We ran PBEsol+D3(BJ)-ATM on ordered Al0.5In0.5O [I4mm] and found that its largest normal-mode wavenumber at the simulation cell's Brillouin-zone center is 705.6 cm⁻¹ and its energy relative to the composition-weighted average of InO and AlO in their I4/mmm forms is -42.76 meV per atom.
We ran hybrid DFT (HSE06) on gold chromium sulfide (AuCrS2) [R-3m] (+2% biaxial strain parallel to (10-10), zero out-of-plane strain) and found that its largest normal-mode wavenumber at the simulation cell's Brillouin-zone center is 415.2 cm⁻¹, its maximum spin magnetic moment on a single atom is 3.009 μ_B, its strain energy E_s is 12.67 meV per atom and its mean in-plane stress σ_∥ (positive = tensile) is 4.974 GPa.
When Cs2 H6 K1 N3 [Cm] is calculated with PET-OMat-S (machine-learned potential), the largest normal-mode wavenumber at the simulation cell's Brillouin-zone center is 3365 cm⁻¹.
When calcium indium bismuth antimonide (Ca3In6BiSb2) [C2/m] is calculated with DFT (r2SCAN) (remark: doubtful: the k-mesh, or the interpolation on it, may be too coarse), the largest normal-mode wavenumber at the simulation cell's Brillouin-zone center is 177.9 cm⁻¹.
We ran hybrid DFT (HSE06) on beryllium cadmium telluride (BeCd3Te4) [P-43m] and found that its largest normal-mode wavenumber at the simulation cell's Brillouin-zone center is 394.9 cm⁻¹.
When O1 Sc3 Si1 [Pm-3m] is calculated with MACE-MPA-0 (machine-learned potential), the largest normal-mode wavenumber at the simulation cell's Brillouin-zone center is 439.5 cm⁻¹.
When Bi2 Ir2 S1 Se1 [P2_1] is calculated with r²SCAN+D3(BJ), the largest normal-mode wavenumber at the simulation cell's Brillouin-zone center is 320.5 cm⁻¹ and the energy relative to the composition-weighted average of IrBiSe and IrBiS in their P213 forms is 10.19 meV per atom.
When francium rubidium hydride (FrRb2H3) [P-3m1] is calculated with DFT (PBEsol), the largest normal-mode wavenumber at the simulation cell's Brillouin-zone center is 719.2 cm⁻¹.
We ran DFT (PBEsol) on iron oxide (FeO2) [P4_2nm] ([100] axis strained uniaxially by -0.8%) and found that its largest normal-mode wavenumber at the simulation cell's Brillouin-zone center is 763.2 cm⁻¹, its maximum spin magnetic moment on a single atom is 1.368 μ_B, its strain energy E_s is 0.146 meV per atom and its uniaxial stress (tension positive) is -0.666 GPa.
When Al2 As1 In4 P1 Sb4 [C2] is calculated with hybrid DFT (HSE06), the largest normal-mode wavenumber at the simulation cell's Brillouin-zone center is 346.5 cm⁻¹ and the energy relative to the composition-weighted average of In2AlPSb2 and In2AlAsSb2 in their Imm2 forms is -0.600 meV per atom.
When ordered Hg0.5Zn0.5Se [I-42d] is calculated with GAM, the largest normal-mode wavenumber at the simulation cell's Brillouin-zone center is 174.7 cm⁻¹.
We ran DFT (PBEsol) on ordered MgSe1.5S0.5 [Pm] (remark: doubtful: it relaxed to a cell whose proportions differ from the given one's by over 8%) and found that its largest normal-mode wavenumber at the simulation cell's Brillouin-zone center is 363.2 cm⁻¹ and its energy relative to the composition-weighted average of MgSe2 and MgS2 in their R-3m forms is 12.92 meV per atom.